DFT results

CH3 adsorbed on Ru(0001) already carrying 9.8 CO adsorbates per square nanometre, A = 1.02 nm² / optB88-vdW//rev-vdW-DF2 (remark: the same calculation in rev-vdW-DF2 missed its lab check on clean surfaces) / adsorption energy ΔE_ads (exothermic negative): -1.98 eV / adsorption energy relative to that on the clean surface (positive = destabilized): 0.35 eV